First-principles data

RuCaO4 (I4_1/a) (-0.5% (001) biaxial strain) was studied in r2SCAN0, where its net magnetic moment equals 0.0 μB/atom.
Within r2SCAN meta-GGA, In4NAs3 (R3m) (-1.6% (0001) biaxial strain) is found to have a strain normal to the (0001) plane of 1.026 %.
Within MACE-MPA-0 (machine-learned potential), full-Heusler GaCo2Hf ([111] axis strained uniaxially by -3%) is found to have an energy relative to the unstrained cell of 12.41 meV/atom and a uniaxial stress, positive in tension of -10.22 GPa.
Within HISS+SOC, Lu4S4TeSe (C2/m) (lattice fixed to that of Y4S4TeSe) is found to have a theoretical smallest direct gap of 3.260 eV.